First-principles data

Task: estimate the DFT-PBEsol result for MnV [P-6m2, #187].
Answer: density 7.315 g/cc, mean NN distance 2.536 Å, lattice constant a 2.536 Å, lattice parameter c 4.317 Å and avg. NN distance at the Mn site (12 neighbors) 2.572 Å